Task: estimate the DFT (PBEsol) result for Sr2TlTaO6 [Fm-3m, no. 225].
Answer: calculated minimum direct energy gap 3.135 eV

Task: estimate the DFT (r2SCAN) result for NiCu [R-3m, no. 166].
Answer: electronic DOS in a window of about ±0.2 eV centered on the Fermi energy 0.909 states/eV per atom, Fermi velocity averaged over the Fermi surface 3.278 10⁵ m/s, spin polarization near the Fermi level -66.52 % and largest local spin magnetic moment μ_spin 0.692 Bohr magnetons